Computed values

Q: What does r2SCAN give for BaO8P2Ta in #12?
A: The average Bader volume of Ba is 25.3 Å³, the average Bader volume of Ta is 10.8 Å³, the average Bader volume of P is 2.8 Å³ and the average Bader volume of O is 16.2 Å³.

Q: What does r²SCAN+U give for CrF5MgS in #1?
A: The average Bader volume of Mg is 5.1 Å³, the average Bader volume of Cr is 8.4 Å³, the average Bader volume of S is 32.4 Å³ and the average Bader volume of F is 17.0 Å³.

Task: estimate the r2SCAN result for Ba2Pt7Zn12 in #174.
Answer: ΔE_f -0.57 eV per atom

Q: What does r2SCAN give for Na3NpO6Sr2 in #12?
A: The spontaneous magnetization is 0.13 T.